| Compound | Space group | Method | Result |
|---|---|---|---|
| ScRhGa | P-62m | DFT (r2SCAN) | ρλ along the worst axis 24.5 ×10⁻¹⁶ Ω m² |
| rhombohedral ordered YTe0.5Se0.375S0.125 | R-3m | r²SCAN+rVV10 | Y 4d orbital occupancy per atom 2.2; Te 5s orbital occupancy per atom 1.6; centroid of the occupied Te 5s PDOS (E_F = 0) -12.67 eV; Te 5p orbital occupancy per atom 4.6; centroid of the occupied Te 5p PDOS (E_F = 0) -4.25 eV; Se 4p orbital occupancy per atom 4.5 |